{"compound": "CdSiPAs", "space_group": "I212121, No. 24", "method": "HSEsol+SOC", "calculated maximum bandgap in the neighbourhood of the Fermi energy [eV]": 1.761, "calculated energy gap between occupied and unoccupied states [eV]": 1.761}
{"compound": "SnAlCuSe4", "space_group": "I-4, No. 82", "system": "Br-on-Se substitution (Br_Se), 1-in-20 replacement", "method": "DD-r2SCANH", "calculated maximum bandgap in the neighbourhood of the Fermi energy [eV]": 1.078, "calculated energy gap between occupied and unoccupied states [eV]": 1.078, "total magnetization of the cell [μB]": 1, "largest local magnetic moment (spin contribution) [μB]": 0.202, "measured": "undoped SnAlCuSe4 (tetragonal): band gap = 1.9 eV"}
{"compound": "GaMg2", "space_group": "P-62m, No. 189", "system": "Sn-on-Mg substitution (Sn_Mg) (13-fold site), 1-in-18 replacement", "method": "TM", "remark": "doubtful", "near-Fermi-level density of states (DOS, window half-width ≈ 0.4 eV) [states/eV per atom]": 0.344}
{"compound": "Nb3Ta8 (1 1 0) surface", "space_group": "C2/m, No. 12", "system": "13.3 Å thick", "method": "DFT-PBEsol", "surface energy per unit area [J/m²]": 2.78}
{"compound": "Al5Ni2Ti", "space_group": "I4/mmm, No. 139", "method": "DFT-PBEsol", "elastic constant C33 [GPa]": 223.3, "elastic constant C44 [GPa]": 103.5, "polycrystalline Poisson's ratio ν (Hill average)": 0.223, "polycrystalline longitudinal sound velocity [km s⁻¹]": 7.422, "polycrystalline transverse sound velocity [km s⁻¹]": 4.431, "Debye temperature ΘD from the average sound velocity [K]": 611.3}
{"compound": "Al2Ag2Ba (1 0 0) surface", "space_group": "I4/mmm, No. 139", "system": "4.4 Å thick", "method": "mBEEF", "electron work function [eV]": 2.95}
{"compound": "wurtzite-derived magnesium germanium nitride", "system": "B-on-Ge substitution (B_Ge), 1-in-8 replacement", "method": "MVS", "total magnetization of the cell [μB]": 0.999, "largest local magnetic moment (spin contribution) [μB]": 0.304}
{"compound": "CoCeC2 (0 1 0) surface", "space_group": "Cc, No. 9", "system": "13.0 Å thick", "method": "DFT (r2SCAN)", "surface energy per unit area [J/m²]": 1.45}